{"formula": "orthorhombic TiSi (titanium monosilicide)", "sg": "Cmmm", "case": "(010) surface plane, slab thickness = 12.4 Å", "xc": "r²SCAN+rVV10", "DOS near EF (about ±0.2 eV) [states/eV per atom]": 0.637}
{"formula": "K2MgCoH6", "sg": "P-3m1", "case": "(11-20) surface, 5.7 Å film", "xc": "SG4", "E_vac − EF [eV]": 2.38}
{"formula": "Zn3S2Se", "sg": "Cmc21", "xc": "PBEsol", "calculated largest Eg near the Fermi energy [eV]": 1.723, "calculated energy separation between the highest filled and lowest empty states [eV]": 1.723}
{"formula": "In3Ga5Se6S2", "sg": "Pm", "case": "neutral S vacancy (next to 3 Ga), 32-atom cell, from the pure elements", "xc": "r2SCAN", "remark": "doubtful: it includes the strain energy of another functional's geometry", "defect formation energy [eV]": 3.09}
{"formula": "monoclinic Al3PSb2", "sg": "Pm", "xc": "HSE06", "calculated largest Eg near the Fermi energy [eV]": 1.313, "calculated energy separation between the highest filled and lowest empty states [eV]": 1.313}
{"formula": "Pd8SbTe2", "case": "(100)-oriented film, ~7 Å thick, indexed on the ordered crystal's axes, outermost Te replaced by S", "xc": "HSE06", "remark": "doubtful", "E_vac − EF [eV]": 4.91}
{"formula": "rhombohedral potassium metaniobate", "case": "Sn-for-Nb substitution, 1 of 7 replaced", "xc": "r2SCAN", "calculated largest Eg near the Fermi energy [eV]": 2.652, "calculated energy separation between the highest filled and lowest empty states [eV]": 0.000}
{"formula": "monoclinic HfNb2Te6", "sg": "C2/m", "case": "freestanding sheet, number of layers: 1", "xc": "r²SCAN+D3(BJ)", "E_vac − EF [eV]": 4.86}
{"formula": "TiCo3", "case": "(0001)-oriented film, ~8 Å thick", "xc": "BEEF-vdW", "remark": "doubtful", "E_vac − EF [eV]": 4.96}
{"formula": "orthorhombic Ti2Si3", "sg": "Fmmm", "xc": "vdW-DF3-opt1", "DOS near EF (about ±0.4 eV) [states/eV per atom]": 0.365}
{"formula": "tetragonal MgAg2SiSe4", "sg": "I-42m", "xc": "HSE06", "a [angstrom]": 5.765, "length of lattice vector c [angstrom]": 12.17}
{"formula": "Sc3Pt2Sn3", "sg": "P-62m", "case": "(10-10) surface, 19.3 Å film", "xc": "HSE06", "E_vac − EF [eV]": 3.90}
{"formula": "Ni3GeSi2", "case": "(001)-oriented film, ~8 Å thick ({101} of the parent tetragonal lattice), outermost Ni replaced by Pd", "xc": "PBEsol", "average nearest-neighbour interatomic distance [angstrom]": 2.332, "thickness excluding van der Waals radii [angstrom]": 7.168, "distance from a substituted site to the nearest host atom in the film [angstrom]": 2.329}
{"formula": "tetragonal Ag6SiSO8", "sg": "I4_1/amd", "case": "Se-for-Ag substitution (5-fold site), 1 of 12 replaced", "xc": "AM05", "total spin magnetic moment of the cell [μB]": 1, "largest on-site spin moment [μB]": 0.272}
{"formula": "tetragonal In3Sn", "sg": "P4/mmm", "case": "neutral In vacancy (site 1 of 2), In-rich case, periodic cell with 32 atoms", "xc": "PET-MAD-S 1.6 (machine-learned potential)", "defect formation energy [eV]": 0.16}
{"formula": "cubic Fr2PdH6(110) surface", "sg": "Fm-3m", "case": "slab thickness = 9.6 Å", "xc": "r²SCAN+rVV10+SOC", "remark": "doubtful: it includes the strain energy of another functional's geometry", "specific surface energy [J/m²]": 0.23}